Computed values

According to r²SCAN, Hf6ZnAs2 (#189) (remark: metallic, and in good metals electrons carry most of the heat) has a B/G of 1.71, a longitudinal sound velocity of 4.46 km s⁻¹, a transverse sound velocity of 2.56 km s⁻¹, an average sound speed v_avg of 2.84 km s⁻¹, a Debye temperature T_D of 316 K and a lower limit of lattice thermal conductivity of 0.74 W/mK.
At the r²SCAN level, Sc4CoAl (#216) (remark: metallic, and in good metals electrons carry most of the heat) shows a B/G of 2.48, a longitudinal sound velocity of 5.68 km s⁻¹, a transverse sound velocity of 2.91 km s⁻¹, an average sound speed v_avg of 3.26 km s⁻¹, a Debye temperature T_D of 358 K and a lower limit of lattice thermal conductivity of 0.87 W/mK.
According to r²SCAN, LaAu2Sn (#225) (remark: metallic, and in good metals electrons carry most of the heat) has a B/G of 5.40, a longitudinal sound velocity of 3.05 km s⁻¹, a transverse sound velocity of 1.17 km s⁻¹, an average sound speed v_avg of 1.33 km s⁻¹, a Debye temperature T_D of 138 K and a lower limit of lattice thermal conductivity of 0.37 W/mK.
According to r²SCAN, Sr2LaCu6 (#191) (remark: metallic, and in good metals electrons carry most of the heat) has a B/G of 2.84, a longitudinal sound velocity of 3.74 km s⁻¹, a transverse sound velocity of 1.83 km s⁻¹, an average sound speed v_avg of 2.06 km s⁻¹, a Debye temperature T_D of 220 K and a lower limit of lattice thermal conductivity of 0.53 W/mK.
At the r²SCAN level, MnRuAs2 (Pmn21) (remark: metallic, and in good metals electrons carry most of the heat) shows a B/G of 1.91, a longitudinal sound velocity of 4.99 km s⁻¹, a transverse sound velocity of 2.77 km s⁻¹, an average sound speed v_avg of 3.09 km s⁻¹, a Debye temperature T_D of 367 K and a lower limit of lattice thermal conductivity of 0.94 W/mK.
At the r²SCAN level, Ga5Al7 (#12) (remark: metallic, and in good metals electrons carry most of the heat) shows a B/G of 4.11, a longitudinal sound velocity of 4.73 km s⁻¹, a transverse sound velocity of 2.03 km s⁻¹, an average sound speed v_avg of 2.29 km s⁻¹, a Debye temperature T_D of 268 K and a lower limit of lattice thermal conductivity of 0.75 W/mK.
According to r²SCAN, Ag2ZnAl2 (#15) (remark: metallic, and in good metals electrons carry most of the heat) has a B/G of 2.65, a longitudinal sound velocity of 4.56 km s⁻¹, a transverse sound velocity of 2.29 km s⁻¹, an average sound speed v_avg of 2.57 km s⁻¹, a Debye temperature T_D of 303 K and a lower limit of lattice thermal conductivity of 0.80 W/mK.
According to r²SCAN+rVV10, C12H16CuN4O4 (#14) has a B/G of 2.67, a longitudinal sound velocity of 4.16 km s⁻¹, a transverse sound velocity of 2.08 km s⁻¹, an average sound speed v_avg of 2.33 km s⁻¹, a Debye temperature T_D of 332 K and a lower limit of lattice thermal conductivity of 1.1 W/mK.